Simulation summary

calcium- and titanium-codoped wurtzite AlN, with 12.5% and 12.5% of cation sites occupied, respectively (stress-free, one quasi-random Al36Ca6Ti6N48 cell, single domain) was studied in PBEsol (remark: not checked against measurements), where its piezoelectric tensor element e33 equals 1.79 C m⁻², its piezoelectric tensor element e31 equals -0.57 C m⁻², its piezoelectric tensor element e15 equals -0.31 C m⁻² and its e31,f equals -1.41 C m⁻². polar orthorhombic (space group No. 29) Hf₀.₅Zr₀.₅O₂ co-substituted with Al (12.5% of cation sites) and Ge (6.25% of cation sites) plus compensating O-site vacancies (3.12% of O sites) (stress-free, one quasi-random Hf13Zr13Al4Ge2O62 cell, single domain, axis 1 the long one and 3 along the polarization as counted from fluorite) was studied in r²SCAN+rVV10 (remark: not checked against measurements; the polar phase is strongly distorted), where its piezoelectric tensor element e33 equals -1.71 C m⁻², its piezoelectric tensor element e31 equals -1.83 C m⁻², its piezoelectric tensor element e32 equals -1.34 C m⁻², its piezoelectric tensor element e15 equals -0.32 C m⁻² and its piezoelectric tensor element e24 equals 0.27 C m⁻². Within PBEsol, ZrO₂:Ni (Pca2₁, 9.38% cation-site substitution, 4.69% of O sites vacant for charge balance) (stress-free, one quasi-random Zr29Ni3O61 cell, single domain, axis 1 the long one and 3 along the polarization as counted from fluorite) (remark: not checked against measurements) is found to have a piezoelectric tensor element e33 of -0.54 C m⁻², a piezoelectric tensor element e31 of 0.62 C m⁻², a piezoelectric tensor element e32 of -1.16 C m⁻², a piezoelectric tensor element e15 of 0.25 C m⁻² and a piezoelectric tensor element e24 of 0.92 C m⁻². scandium-doped wurtzite GaN (25% of cation sites) with dopants filling consecutive basal planes in turn (stress-free, Ga36Sc12N48 cell, single domain) was studied in PBEsol (remark: not checked against measurements), where its piezoelectric tensor element e33 equals 0.79 C m⁻², its piezoelectric tensor element e31 equals -0.34 C m⁻², its piezoelectric tensor element e15 equals -0.39 C m⁻² and its e31,f equals -0.61 C m⁻². wurtzite BeO containing 8.33 at.% magnesium relative to total cations (stress-free, one quasi-random Be44Mg4O48 cell, single domain) was studied in r²SCAN+rVV10 (remark: not checked against measurements), where its piezoelectric tensor element e33 equals 0.72 C m⁻², its piezoelectric tensor element e31 equals -0.31 C m⁻², its piezoelectric tensor element e15 equals -0.10 C m⁻² and its e31,f equals -0.49 C m⁻². wurtzite GaN containing 41.7 at.% scandium relative to total cations ((0001) film at -3% biaxial strain, one quasi-random Ga28Sc20N48 cell, single domain) was studied in PBEsol (remark: not checked against measurements), where its piezoelectric tensor element e33 equals 0.87 C m⁻², its piezoelectric tensor element e31 equals -0.63 C m⁻², its piezoelectric tensor element e15 equals -0.43 C m⁻² and its e31,f equals -1.06 C m⁻². Within LDA, wurtzite GaN containing 33.3 at.% yttrium relative to total cations ((0001) film at +3% biaxial strain, one quasi-random Ga32Y16N48 cell, single domain) (remark: not checked against measurements) is found to have a piezoelectric tensor element e33 of 2.38 C m⁻², a piezoelectric tensor element e31 of -0.51 C m⁻², a piezoelectric tensor element e15 of -0.19 C m⁻² and an e31,f of -1.80 C m⁻². magnesium- and zirconium-codoped wurtzite Al₀.₇₅Sc₀.₂₅N, with 4.17% and 4.17% of cation sites occupied, respectively (stress-free, one quasi-random Al32Sc12Zr2Mg2N48 cell, single domain) was studied in LDA (remark: not checked against measurements), where its piezoelectric tensor element e33 equals 2.72 C m⁻², its piezoelectric tensor element e31 equals -0.80 C m⁻², its piezoelectric tensor element e15 equals -0.30 C m⁻² and its e31,f equals -2.66 C m⁻². Within r2SCAN, polar orthorhombic (Pca21) Hf0.5Zr0.5O2 with Ge on 9.38% of the cation sites (stress-free, one quasi-random Zr15Hf14Ge3O64 cell, single domain, axis 1 the long one and 3 along the polarization as counted from fluorite) (remark: not checked against measurements) is found to have a piezoelectric tensor element e33 of -2.18 C m⁻², a piezoelectric tensor element e31 of -3.27 C m⁻², a piezoelectric tensor element e32 of -1.86 C m⁻², a piezoelectric tensor element e15 of -0.64 C m⁻² and a piezoelectric tensor element e24 of 1.02 C m⁻². ZrO₂:Mg (Pca2₁, 3.12% cation-site substitution, 1.56% of O sites vacant for charge balance) ((001) film at 0% biaxial strain, one quasi-random Zr31MgO63 cell, single domain, axis 1 the long one and 3 along the polarization as counted from fluorite) was studied in PBEsol (remark: not checked against measurements), where its piezoelectric tensor element e33 equals -1.38 C m⁻², its piezoelectric tensor element e31 equals -1.37 C m⁻², its piezoelectric tensor element e32 equals -1.72 C m⁻², its piezoelectric tensor element e15 equals -0.24 C m⁻² and its piezoelectric tensor element e24 equals 0.75 C m⁻². Within PBEsol, wurtzite ZnO containing 4.17 at.% magnesium relative to total cations (stress-free, one quasi-random Zn46Mg2O48 cell, single domain) (remark: not checked against measurements) is found to have a piezoelectric tensor element e33 of 1.26 C m⁻², a piezoelectric tensor element e31 of -0.64 C m⁻², a piezoelectric tensor element e15 of -0.49 C m⁻² and an e31,f of -1.28 C m⁻². Within PBEsol, wurtzite GaN containing 8.33 at.% erbium relative to total cations (stress-free, one quasi-random Ga44Er4N48 cell, single domain) (remark: not checked against measurements) is found to have a piezoelectric tensor element e33 of 1.04 C m⁻², a piezoelectric tensor element e31 of -0.48 C m⁻², a piezoelectric tensor element e15 of -0.29 C m⁻² and an e31,f of -0.82 C m⁻². Within HSE06, polar orthorhombic (space group No. 29) HfO₂ with Zr on 25% of cation sites, the dopants arranged to fill adjacent cation planes normal to c in turn (stress-free, Hf24Zr8O64 cell, single domain, axis 1 the long one and 3 along the polarization as counted from fluorite) (remark: not checked against measurements) is found to have a piezoelectric tensor element e33 of -1.32 C m⁻², a piezoelectric tensor element e31 of -1.87 C m⁻², a piezoelectric tensor element e32 of -1.49 C m⁻², a piezoelectric tensor element e15 of -0.31 C m⁻² and a piezoelectric tensor element e24 of 0.57 C m⁻². Within LDA, HfO₂:Gd (Pca2₁, 6.25% cation-site substitution, 1.56% of O sites vacant for charge balance) ((001) film at +3% biaxial strain, one quasi-random Hf30Gd2O63 cell, single domain, axis 1 the long one and 3 along the polarization as counted from fluorite) (remark: not checked against measurements) is found to have a piezoelectric tensor element e33 of -2.34 C m⁻², a piezoelectric tensor element e31 of -3.06 C m⁻², a piezoelectric tensor element e32 of -1.94 C m⁻², a piezoelectric tensor element e15 of -0.64 C m⁻² and a piezoelectric tensor element e24 of 0.38 C m⁻². polar orthorhombic (Pca21) Hf0.5Zr0.5O2 with La on 3.12% of the cation sites, Y on 3.12% of the cation sites and compensating vacancies on 1.56% of the O sites (stress-free, one quasi-random Hf15Zr15LaYO63 cell, single domain, axis 1 the long one and 3 along the polarization as counted from fluorite) was studied in r²SCAN+rVV10 (remark: not checked against measurements), where its piezoelectric tensor element e33 equals -1.58 C m⁻², its piezoelectric tensor element e31 equals -1.42 C m⁻², its piezoelectric tensor element e32 equals -1.75 C m⁻², its piezoelectric tensor element e15 equals -0.21 C m⁻² and its piezoelectric tensor element e24 equals 0.63 C m⁻². wurtzite Al₀.₆₇Sc₀.₃₃N containing 4.17 at.% indium relative to total cations (stress-free, one quasi-random Al30Sc16In2N48 cell, single domain) was studied in PBEsol (remark: not checked against measurements), where its piezoelectric tensor element e33 equals 2.61 C m⁻², its piezoelectric tensor element e31 equals -0.76 C m⁻², its piezoelectric tensor element e15 equals -0.26 C m⁻² and its e31,f equals -2.60 C m⁻². polar orthorhombic (Pca21) ZrO2 with Y on 12.5% of the cation sites and compensating vacancies on 3.12% of the O sites, with the dopants filling adjacent cation planes in turn, normal to the polar phase's b axis (stress-free, Zr28Y4O62 cell, single domain, axis 1 the long one and 3 along the polarization as counted from fluorite) was studied in HSE06 (remark: not checked against measurements; the polar phase is strongly distorted; functionals disagree widely), where its piezoelectric tensor element e33 equals -0.36 C m⁻². Within LDA, zinc- and vanadium-codoped wurtzite AlN, with 4.17% and 2.08% of cation sites occupied, respectively (stress-free, one quasi-random Al45Zn2VN48 cell, single domain) (remark: not checked against measurements) is found to have a piezoelectric tensor element e33 of 1.65 C m⁻², a piezoelectric tensor element e31 of -0.65 C m⁻², a piezoelectric tensor element e15 of -0.34 C m⁻² and an e31,f of -1.18 C m⁻². Ge-doped o-ZrO₂ (Pca2₁) at 12.5% of the cation sites, with the dopants layered in successive adjacent cation planes perpendicular to a (stress-free, Zr28Ge4O64 cell, single domain, axis 1 the long one and 3 along the polarization as counted from fluorite) was studied in LDA (remark: not checked against measurements), where its piezoelectric tensor element e33 equals -1.78 C m⁻², its piezoelectric tensor element e31 equals -1.04 C m⁻², its piezoelectric tensor element e32 equals -1.79 C m⁻², its piezoelectric tensor element e15 equals -0.15 C m⁻² and its piezoelectric tensor element e24 equals 0.81 C m⁻². polar orthorhombic (Pca21) HfO2 with Sm on 12.5% of the cation sites and compensating vacancies on 3.12% of the O sites (stress-free, one quasi-random Hf28Sm4O62 cell, single domain, axis 1 the long one and 3 along the polarization as counted from fluorite) was studied in PBEsol (remark: not checked against measurements), where its piezoelectric tensor element e33 equals -0.80 C m⁻², its piezoelectric tensor element e31 equals -0.23 C m⁻², its piezoelectric tensor element e32 equals -1.04 C m⁻², its piezoelectric tensor element e15 equals 0.22 C m⁻² and its piezoelectric tensor element e24 equals 0.69 C m⁻². Within r2SCAN, o-ZrO₂ (Pca2₁, polar) ((111) film at +3% biaxial strain, single domain, axis 1 the long one and 3 along the polarization as counted from fluorite) (remark: not checked against measurements) is found to have a piezoelectric tensor element e33 of -2.27 C m⁻², a piezoelectric tensor element e31 of -4.47 C m⁻², a piezoelectric tensor element e32 of -3.10 C m⁻², a piezoelectric tensor element e15 of -0.54 C m⁻² and a piezoelectric tensor element e24 of 0.87 C m⁻². Within LDA, wurtzite AlN with Ca on 16.7% of the cation sites and Zr on 16.7% of the cation sites ((0001) film at -1% biaxial strain, one quasi-random Al32Ca8Zr8N48 cell, single domain) (remark: not checked against measurements) is found to have a piezoelectric tensor element e33 of 1.83 C m⁻², a piezoelectric tensor element e31 of -0.85 C m⁻², a piezoelectric tensor element e15 of -0.45 C m⁻² and an e31,f of -1.86 C m⁻². Sc/W co-substituted Pca2₁ Hf₀.₅Zr₀.₅O₂ (Sc on 6.25% of cation sites, W on 3.12% of cation sites) (stress-free, one quasi-random Zr15Hf14Sc2WO64 cell, single domain, axis 1 the long one and 3 along the polarization as counted from fluorite) was studied in PBEsol (remark: not checked against measurements), where its piezoelectric tensor element e33 equals -1.50 C m⁻², its piezoelectric tensor element e31 equals -1.85 C m⁻², its piezoelectric tensor element e32 equals -1.66 C m⁻², its piezoelectric tensor element e15 equals -0.30 C m⁻² and its piezoelectric tensor element e24 equals 0.70 C m⁻². calcium- and hafnium-codoped wurtzite Al₀.₇₅Sc₀.₂₅N, with 4.17% and 4.17% of cation sites occupied, respectively (stress-free, one quasi-random Al32Sc12Hf2Ca2N48 cell, single domain) was studied in HSE06 (remark: not checked against measurements), where its piezoelectric tensor element e33 equals 2.31 C m⁻², its piezoelectric tensor element e31 equals -0.70 C m⁻², its piezoelectric tensor element e15 equals -0.29 C m⁻² and its e31,f equals -2.03 C m⁻². Within PBEsol, wurtzite AlN alloyed with B at 8.33% of cation sites, where B-containing and B-free basal cation planes alternate (stress-free, Al44B4N48 cell, single domain) (remark: not checked against measurements) is found to have a piezoelectric tensor element e33 of 1.56 C m⁻², a piezoelectric tensor element e31 of -0.60 C m⁻², a piezoelectric tensor element e15 of -0.26 C m⁻² and an e31,f of -1.08 C m⁻². Y/Ta co-substituted Pca2₁ Hf₀.₅Zr₀.₅O₂ (Y on 6.25% of cation sites, Ta on 6.25% of cation sites) ((001) film at -2% biaxial strain, one quasi-random Hf14Zr14Y2Ta2O64 cell, single domain, axis 1 the long one and 3 along the polarization as counted from fluorite) was studied in r²SCAN+rVV10 (remark: not checked against measurements), where its piezoelectric tensor element e33 equals -0.92 C m⁻², its piezoelectric tensor element e31 equals -0.90 C m⁻², its piezoelectric tensor element e32 equals -1.66 C m⁻², its piezoelectric tensor element e15 equals -0.03 C m⁻² and its piezoelectric tensor element e24 equals 0.85 C m⁻². Within PBEsol, wurtzite ZnO containing 8.33 at.% beryllium relative to total cations ((0001) film at 0% biaxial strain, one quasi-random Zn44Be4O48 cell, single domain) (remark: not checked against measurements) is found to have a piezoelectric tensor element e33 of 1.20 C m⁻², a piezoelectric tensor element e31 of -0.63 C m⁻², a piezoelectric tensor element e15 of -0.48 C m⁻² and an e31,f of -1.21 C m⁻². In/Nb co-substituted Pca2₁ Hf₀.₅Zr₀.₅O₂ (In on 12.5% of cation sites, Nb on 12.5% of cation sites) (stress-free, one quasi-random Hf12Zr12In4Nb4O64 cell, single domain, axis 1 the long one and 3 along the polarization as counted from fluorite) was studied in HSE06 (remark: not checked against measurements), where its piezoelectric tensor element e33 equals -1.84 C m⁻², its piezoelectric tensor element e31 equals -3.48 C m⁻², its piezoelectric tensor element e32 equals -2.04 C m⁻², its piezoelectric tensor element e15 equals -0.57 C m⁻² and its piezoelectric tensor element e24 equals 0.54 C m⁻². Within PBEsol, polar orthorhombic (Pca21) Hf0.5Zr0.5O2 with Sn on 6.25% of the cation sites ((001) film at -2% biaxial strain, one quasi-random Hf15Zr15Sn2O64 cell, single domain, axis 1 the long one and 3 along the polarization as counted from fluorite) (remark: not checked against measurements) is found to have a piezoelectric tensor element e33 of -0.94 C m⁻², a piezoelectric tensor element e31 of -1.07 C m⁻², a piezoelectric tensor element e32 of -1.65 C m⁻², a piezoelectric tensor element e15 of -0.09 C m⁻² and a piezoelectric tensor element e24 of 0.78 C m⁻². Te-doped polar orthorhombic Hf₀.₅Zr₀.₅O₂ (Pca2₁) with Te on 6.25% of cation sites (stress-free, one quasi-random Hf15Zr15Te2O64 cell, single domain, axis 1 the long one and 3 along the polarization as counted from fluorite) was studied in PBEsol (remark: not checked against measurements), where its piezoelectric tensor element e33 equals -1.11 C m⁻², its piezoelectric tensor element e31 equals -1.58 C m⁻², its piezoelectric tensor element e32 equals -1.37 C m⁻², its piezoelectric tensor element e15 equals -0.29 C m⁻² and its piezoelectric tensor element e24 equals 0.66 C m⁻². Within HSE06, wurtzite Ga₀.₇₅Sc₀.₂₅N containing 8.33 at.% lutetium relative to total cations (stress-free, one quasi-random Ga32Sc12Lu4N48 cell, single domain) (remark: not checked against measurements) is found to have a piezoelectric tensor element e33 of 1.82 C m⁻², a piezoelectric tensor element e31 of -0.53 C m⁻², a piezoelectric tensor element e15 of -0.25 C m⁻² and an e31,f of -1.48 C m⁻². Within LDA, wurtzite AlN with Hf on 18.8% of the cation sites and compensating vacancies on 6.25% of the cation sites (stress-free, one quasi-random Al36Hf9N48 cell, single domain) (remark: not checked against measurements) is found to have a piezoelectric tensor element e33 of 3.01 C m⁻², a piezoelectric tensor element e31 of -0.50 C m⁻², a piezoelectric tensor element e15 of -0.33 C m⁻² and an e31,f of -2.12 C m⁻².